According to r2SCAN+rVV10, a surface Ta atom (bonded to 10 Ta, and to N of the adsorbate; 0.2 Å above the adsorbate-free surface's top heavy atom; one of 2 alike) beside reacted N2O (split into N2 (on Ta) and O (on Ta)) on pristine tantalum (110) substrate (adsorbate coverage of 0.81 per nm²) (remark: other products may be lower) has a smallest bonded Ta–Ta distance of 2.81 Å, a longest Ta–Ta bond of 3.41 Å and a distance from surface Ta to the bonded N atom of the adsorbate of 2.11 Å.